Computed values

crystal, system, functional, Bader charge of the reacting Si atom at the transition state [e], Bader charge of the reacting N atom at the transition state [e], Bader charge of the reacting H atom at the transition state [e]
OH-covered SiO₂ (101) surface (α-cristobalite model) with 4.9 (Si-O)3Si-OH groups per nm², "etch step (*NH)2(*O)SiF + H(g) → (*NH)(*O)SiHF + *NH• (H• breaking the Si-N back bond, from the Si side; NH in place of two of the site's O neighbours), 1.63 nm^2 surface supercell", r2SCAN+rVV10, 3.20, -1.23, -0.67